LuAlO3 (space group Imma, No. 74), [100], [010] shear strain component = +4.5%
functional: WC
computed electronic band gap: 4.60 eV

cryolite-type Na3LuF6
functional: hybrid DFT (HSE06)
computed electronic band gap: 8.58 eV

Au2Ga (space group I4/mmm, No. 139)
functional: DFT (r2SCAN)
computed electronic band gap: 0.00 eV

PtZrSSe3, two-dimensional crystal, isotropic in-plane strain of -0.75%
functional: HSE06@PBE
computed electronic band gap: 1.16 eV